At the DFT (PBE) level, a neutral S interstitial in NbSF₂ (P4/mmm) (32-atom simulation cell) (remark: doubtful) shows a density of electronic states g(E) within roughly 0.4 eV on either side of the Fermi level of 0.433 states/eV per atom.
According to DFT (PBEsol), a neutral C vacancy (next to 6 W) in TaW2C3 (P-6m2) (24-atom cell) has a density of electronic states g(E) within roughly 0.4 eV on either side of the Fermi level of 0.349 states/eV per atom.